First-principles data

When C$_{20}$H$_{10}$F$_4$I$_2$N$_4$ in P$\bar{1}$, no. 2 is calculated with r2SCAN+rVV10, the calculated band gap is 3.07 eV. We ran DFT-r2SCAN on LaPt$_2$As$_2$ (lanthanum platinum arsenide) in P4/nmm, no. 129 and found that its Re(ε) at 633 nm is 3.7 and its ε$_2$ at 633 nm is 15. When Rh$_4$Pt$_3$Sn intermetallic in C2/m, no. 12 is calculated with DFT-r2SCAN, the C$_{abs}$/V of a small sphere in water (400–700 nm) is 12 μm²/μm³ and the C$_{abs}$/V of a small sphere in water (700–1350 nm) is 2.4 μm²/μm³. We ran r2SCAN+rVV10 on CsZnNpTe3 in Cmcm and found that its principal component of the electric field gradient at the cesium site is 2.54 ×10²¹ V/m², its EFG asymmetry parameter η at the Cs site is 0.59, its Cs quadrupolar coupling constant C$_Q$ (absolute value) is 0.211 MHz, its maximum cesium nuclear quadrupole resonance (NQR) frequency is 0.044 MHz, its principal component of the electric field gradient at the zinc site is -3.19 ×10²¹ V/m² and its EFG asymmetry parameter η at the Zn site is 0.44.